DFT results

Compound & Case & Method & Remark & Result \\
\hline
surface-fluorinated (1̄11)-oriented monoclinic HfO₂ (fluorine areal density 18.3 nm⁻²) & O atom (bonded to C, and to Hf of the surface) of intact adsorbed CoCp(CO)2, areal coverage of 0.76 per square nanometer & HSE06 ΔSCF on r2SCAN+rVV10 geometries & its lab check passed, but had no case like this; the surface is metastable, as it has a lower form; a bond of the surface opens & O 1s core ionization energy (relative to the vacuum level of the surface with no adsorbate, calibrated using one experimental peak) 539.62 eV; O 1s CLS relative to the substrate component 1.67 eV \\
OH-terminated α-Al₂O₃(11̄02) with terminal and bridging OH densities of 4.1 and 4.1 nm⁻², respectively & surface O atom (bonded to 2 H and Al; accepting an H bond from O, donating an H bond to S; 0.1 Å above the adsorbate-free surface's top heavy atom) beside reacted EtSH (split into C2H5S (on Al) and H (on O)), areal coverage of 0.82 per square nanometer & HSE06 ΔSCF on r2SCAN+rVV10 geometries & its lab check passed, but had no case like this; other products may be lower & O 1s core ionization energy (relative to the vacuum level of the surface with no adsorbate, calibrated using one experimental peak) 538.65 eV; O 1s CLS relative to the substrate component 2.89 eV \\
α-cristobalite SiO2(101) with 4.9 single silanols per nm² & O atom (in C2CoNO3; bonded to C; one of 2 alike) of the adsorbed product of the step Co(CO)3(NO) → Co(CO)2(NO)* + CO, coverage 0.61 per nm² & r2SCAN ΔSCF on r2SCAN+rVV10 geometries & its lab check passed, but had no case like this; the product may have lower forms & O 1s core ionization energy (relative to the vacuum level of the surface with no adsorbate, calibrated using one experimental peak) 539.09 eV; O 1s CLS relative to the substrate component 1.11 eV; O 1s CLS in the initial-state approximation, relative to the substrate peak 1.50 eV; final-state term of ΔE_B(O 1s) relative to the substrate peak -0.39 eV \\
bare (1̄11) surface of monoclinic ZrO₂ & O atom (bonded to C; one of 3 alike) of intact adsorbed dicobalt hexacarbonyl tert-butylacetylene, areal coverage of 0.75 per square nanometer & HSE06 ΔSCF on r2SCAN+rVV10 geometries & its lab check passed, but had no case like this; at best metastable, as a reacted form is lower; less sure, as electrons probably drifted into a level that the hole pulls down & O 1s core ionization energy (relative to the vacuum level of the surface with no adsorbate, calibrated using one experimental peak) 538.17 eV; O 1s CLS relative to the substrate component 2.99 eV \\